Computed values

At the DFT (r2SCAN) level, an H atom (neighbours Zn at 1.80 Å (which has 3 O), In at 1.87 Å (5 O), In at 2.38 Å (4 O); nearest O at 2.63 and 2.75 Å) at an O vacancy holding one H (charge 0; as H on metal; the missing O was bonded to 3 In and 1 Zn; nearest metals Zn at 1.9 Å, In at 2.0 Å, In at 2.3 Å, In at 2.6 Å and Zn at 3.7 Å) in amorphous In-Ga-Zn-O (In:Ga:Zn = 1:1:2) (remark: not checked against measurements; a learned potential made the glass; it may ionize in a larger cell; this form is never the stable one in HSE06) shows an A$_{iso}$(¹H) of 74.6 MHz, a principal hyperfine parameter A$_{ii}$ of ¹H (smallest in magnitude) of 67.8 MHz, a principal value of A(¹H) with the second-largest magnitude of 68.7 MHz and a ¹H A-tensor principal value (largest by absolute value) of 87.4 MHz.

At the rev-vdW-DF2 level, the reaction Ir(EtCp)(chd)* + H* → Ir(chd)* + EtCpH* on Ir(211) precovered with 5.5 H per nm² (1.82 nm² cell, EtCpH: 1-ethylcyclopentadiene, chd: 1,3-cyclohexadiene) (remark: this method missed its lab check on clean surfaces' barriers; the clean surface's cell may differ in width; the clean surface's value is doubtful) shows a transition-state destabilization relative to the clean surface, both energies referenced to the gas (positive = less stable) of 1.21 eV.